Computed values

Q: What does GGA-PBEsol give for TiPdGe (space group P-62m)?
A: The DOS near E_F (about ±0.2 eV) is 0.490 states/eV per atom.